DFT-PBE run on ordered InSb0.5As0.5 (P-4m2), +3% (001) biaxial strain (remark: doubtful) finished: energy relative to the unstrained cell = 9.707 meV/atom
DFT-PBEsol run on ruthenium phosphide (Ru2P3) (P63/mmc) finished: formation energy = -0.1 eV per atom
DFT-PBEsol run on HfZrGe2S8 (P422) finished: volume = 19 Å³ per atom
DFT (LDA) run on alpha-GaN finished: bulk modulus = 199 GPa [experiment: bulk modulus 210 GPa (wurtzite, 300 K, adiabatic, from the measured elastic constants)]
PBE+U run on rubidium cobalt fluoride (Rb2CoF5) (C2/m) finished: lattice constant a = 13.65 Å, lattice constant b = 5.993 Å, lattice constant c = 7.621 Å, β of the conventional cell = 117.3 °
DFT-PBEsol run on ordered Zr0.5Hf0.5O2 (P-4m2), -1% (001) biaxial strain finished: energy relative to the unstrained cell = 4.415 meV/atom, mean in-plane stress, positive in tension = -6.124 GPa
DFT-r2SCAN run on LaSb2As3 (P-6m2), +0.75% biaxial strain in the (10-10) plane finished: lattice constant c = 10.78 Å, density = 6.302 g/cm³, mean distance to the nearest neighbour = 2.947 Å, shortest distance from As to its first shell of neighbours = 2.907 Å, longest distance from As to its first shell of neighbours = 3.085 Å, strain normal to the (10-10) plane = -0.719 %
SevenNet-l3i5 (machine-learned potential) run on ordered Sn0.5Si0.5C (P63mc), -0.75% [11-20] uniaxial strain finished: energy relative to the unstrained cell = 0.533 meV/atom, uniaxial stress, positive in tension = -1.726 GPa